DFT results

Within harmonic transition-state theory on r²SCAN+rVV10//rev-vdW-DF2, the decomposition of surface-bound HCOOH to surface-bound HCOO and H on Ru(0001) with 5.9 coadsorbed CH3 per nm² (periodic surface cell of 1.02 square nanometres) (remark: the same calculation in rev-vdW-DF2 missed its lab check on clean surfaces' barriers) is found to have a lg(k_fwd/s⁻¹) at 200 °C of 13.0, a lg(k_fwd/s⁻¹) at 300 °C of 13.0, a lg(k_fwd/s⁻¹) at 400 °C of 13.0 and a log10(k_rev/s⁻¹) at 300 °C, per site at unit coverages of 0.4. Within harmonic transition-state theory on r²SCAN+rVV10//rev-vdW-DF2, the Langmuir–Hinshelwood step cyclo[CCHCHCHCH](a) + O(a) → cyclo[CCCHCHCH](a) + OH(a) over Rh(100) (remark: the same calculation in rev-vdW-DF2 missed its lab check on barriers) is found to have a log10 k_fwd (s⁻¹ per site, unit coverages) at 200 °C of 0.8, a log10 k_fwd (s⁻¹ per site, unit coverages) at 300 °C of 2.8, a log10 k_fwd (s⁻¹ per site, unit coverages) at 400 °C of 4.2 and a log10(k_rev/s⁻¹) at 300 °C, per site at unit coverages of 3.8. Within harmonic transition-state theory on RPBE//rev-vdW-DF2, the decomposition of surface-bound (CH3)2NNH2 to surface-bound CH3N(CH2)NH2 and H on Mo(110) with 1.7 coadsorbed C6H6 per nm² (periodic surface cell of 1.75 square nanometres) (remark: may be too fast, as any rise to the separated fragments isn't counted) is found to have a lg(k_fwd/s⁻¹) at 200 °C of 8.4, a lg(k_fwd/s⁻¹) at 300 °C of 9.2 and a lg(k_fwd/s⁻¹) at 400 °C of 9.7. the reaction cyclo[CCHCHCHCH]* → cyclo[CCCHCHCH]* + H* on Ir(100) was studied in harmonic transition-state theory on optB88-vdW//rev-vdW-DF2 (remark: the same calculation in rev-vdW-DF2 missed its lab check on barriers), where its lg(k_fwd/s⁻¹) at 200 °C equals 7.8, its lg(k_fwd/s⁻¹) at 300 °C equals 8.8, its lg(k_fwd/s⁻¹) at 400 °C equals 9.4 and its log10(k_rev/s⁻¹) at 300 °C, per site at unit coverages equals 7.4.